Computed values

Compound, Symmetry, Method, Mean atomic volume [Å^3/atom]
V5Te2, "I4/mmm, No. 139", rev-vdW-DF2, 17.3
InAl2PtSr3Si2, "Amm2, No. 38", PET-OMAD-S (machine-learned potential), 22.5